Computed values

With r2SCAN+rVV10, we obtain for Cs15TlTa8I48 [Cm, #8] a magnetic moment of 0.11 μ_B/atom.